DFT results

When Al4P2AsSb [No. 8] (uniaxial [010] strain of -1.5%) is calculated with DFT (PBE), the lattice constant a is 13.50 Å, the lattice constant b is 3.997 Å, the lattice constant c is 7.059 Å, the density is 3.243 g/cm³, the mean distance to the nearest neighbour is 2.431 Å and the shortest distance from Sb to its first shell of neighbours is 2.594 Å.
When ZnNi2O4 [No. 88] is calculated with DFT (r2SCAN), the net magnetic moment is 0.29 μB/atom.
We ran DFT (PBE) on SrP2 [No. 139] and found that its volume is 25.4 Å³/atom.
We ran DFT (PBEsol) on Nb2Zr2C3N [No. 166] and found that its density is 7.424 g/cm³, its mean distance to the nearest neighbour is 2.253 Å, its lattice constant a is 3.213 Å, its lattice constant c is 31.40 Å and its mean distance from the Nb site to its 6 nearest neighbours is 2.229 Å.
When SrPbCrNbO6 [No. 216] is calculated with r2SCANh, the net magnetic moment is 0.30 μB/atom.
We ran EAM (force field) on Ti3Al5 [P4/mmm] and found that its volume is 17.2 Å³/atom.
Experiment gives BaTiO3 (P4mm) a band gap of 3.3 eV (perovskite, approximate). We ran DFT (PBE) on tetragonal barium titanium oxide [No. 99] and found that its calculated band gap is 1.91 eV.
When Ru2PtNi [No. 123] is calculated with SevenNet-l3i5 (machine-learned potential), the lowest optical phonon at the zone centre (negative if imaginary) is 21.05 cm⁻¹.
When CdSnAs2 (chalcopyrite, I-42d) is measured, the density is 5.72 g/cm³. When CdSnAs2 [Aem2] is calculated with DFT (r2SCAN), the density is 5.538 g/cm³, the mean distance to the nearest neighbour is 2.607 Å, the lattice constant a is 8.678 Å, the lattice constant b is 8.681 Å, the lattice constant c is 12.13 Å and the mean distance from the Sn site to its 4 nearest neighbours is 2.639 Å.
We ran DFT (PBE) on Cr4PdC2P [I4/mcm] and found that its largest spin moment on one atom is 1.010 μB.
We ran DFT (LDA) on ScPbPI2 [No. 187] and found that its calculated smallest direct gap is 1.010 eV.
When CdNi3O4 [No. 12] is calculated with DFT (PBEsol), the volume is 9.8 Å³/atom.
When ordered Al0.75Ga0.25N [No. 6] is calculated with DFT (PBE), the mean distance from the Al site to its 4 nearest neighbours is 1.908 Å.
We ran DFT (PBEsol) on ZrSi2C2Sn [No. 156] and found that its volume is 15.5 Å³/atom.
We ran DFT (r2SCAN) on Pd2IrNiGe2 [P-6m2] and found that its density of states within about 0.2 eV of the Fermi level is 0.464 states/eV per atom.
When RbGeBrI2 [Cm] (+3.6% uniaxial strain along [001]) is calculated with DFT (PBE) (remark: doubtful), the energy relative to the unstrained cell is 1.677 meV/atom.